DFT results

[PBEsol+DMFT] CrTaGe, (10-10)-oriented film, thickness t ≈ 12 Å (ordered-cell indices), W substitution at the outermost Ta sites: largest long-lived d-shell local moment in the paramagnetic state = 2.532 Bohr magnetons, largest unscreened (instantaneous) d-shell local moment = 3.077 Bohr magnetons